Computed values

With HSE06 hybrid DFT, we obtain for an isolated sheet of Sn2NbS6 a workfunction of 5.7 eV.